First-principles data

At the GGA-PBEsol level, an atomic C adsorbate on the (111)-oriented surface of Ir (Fm-3m) (non-reconstructed (332) vicinal, 12.5 Å terraces separated by close-packed type-B steps with triangular microfacets, C at the step in 1-fold coordination with edge Ir, C–C spacing 8.1 Å along the step) (remark: not checked against measurements; on a coarse k-mesh; may be a saddle) shows an energy relative to the most stable step site of 1.67 eV.
According to GGA-PBEsol, an atomic H adsorbate on the (111)-oriented surface of Rh (Fm-3m) (unreconstructed, with the B step (close-packed, with a triangular microfacet), on the vicinal (332) surface with terraces 12.3 Å wide, one H per 8.0 Å of step, with H at the step, bonded to 1 Rh of the terrace, 2 Rh of the step's foot and 1 Rh of the step's edge) (remark: not checked against measurements; on a coarse k-mesh; may be a saddle) has an energy relative to the most stable step site of 0.22 eV.